Formula  Symmetry  Functional  Remark  Result
Gd4Al4O11  P1  r²SCAN  -  largest spin moment within a sphere 6.87 μB
TiCo4Rh  F-43m  r²SCAN  -  theoretical band gap 0.00 eV
Fe3Ni3Si2  Pmmm  r²SCAN  metallic, and in good metals electrons carry most of the heat  bulk over shear modulus 2.56; longitudinal sound speed 6.36 km/s; transverse sound speed 3.23 km/s; mean sound speed 3.62 km/s; Debye temperature 484 K; minimum lattice thermal conductivity 1.4 W/(m K)
Pt2Cu5  C2/m  r²SCAN  -  colour CIELAB (L*) 83; colour CIELAB (a*) 0.00; colour CIELAB (b*) 5; colour CIELAB (C*) 5